Ca₂AgZn₂P₃ (P6₃/mmc), S_P center (4-fold site), substituted fraction x = 1/18 by DFT (PBEsol) → substitution energy E_sub -0.20 eV
Y₃O (P6₃22), neutral V_O center, simulation box of 24 atoms by DFT (PBEsol) → density of states within about 0.4 eV of the Fermi energy 1.145 states/eV per atom
Sn₂AsTe (P-3m1), neutral V_Sn center (next to 6 Te), simulation box of 36 atoms by HSE06 hybrid DFT → density of states within about 0.4 eV of the Fermi energy 0.389 states/eV per atom
UNi4In (F-43m), Ge substituting for In, 1 in 4 by LDA+SOC (remark: doubtful) → total spin moment per cell 0.644 μ_B
Ti₉ZnIn₂ (P4/mmm), neutral Oᵢ center, simulation box of 24 atoms by HSE06 hybrid DFT → density of states within about 0.4 eV of the Fermi energy 0.688 states/eV per atom
Ba₃In₂O₄S₂ (I4/mmm), (101) surface, 12.7 Å thin film by r²SCAN+D3(BJ)-ATM → CBM depth below vacuum 3.93 eV
CaRuRhC₂ (I-4m2), Ag_Ru center, substituted fraction x = 1/5 by r2SCAN meta-GGA → substitution energy E_sub 2.31 eV
BaCoTe₂O₈ (C2/m), (100) surface, 8.4 Å thin film by r2SCAN meta-GGA → CBM depth below vacuum 5.01 eV